Calculated properties

## fcc Cu Σ11 (332)[1-10] symmetric tilt GB with Al at the boundary, solute coverage 0.83 atoms/nm²
GGA-PBEsol results
remark: the same calculation in r2SCAN missed its lab check
segregation energy from its most stable site in bulk Cu (negative if bound) (most stable site): -0.16 eV